Computed values

With DFT-r2SCAN, we obtain for the (010) surface of AuLaS2 (C2/m, No. 12) (9.2 Å thick film) a conduction band minimum below the vacuum level of 3.4 eV.